formula & space group & theory & lowest Γ-point phonon frequency excluding acoustic modes (imaginary reported as negative) [cm-1] \\
\hline
monoclinic Pd-Cd compound Pd$_{5}$Cd & C2/m & DFT (PBEsol) & 98.28 \\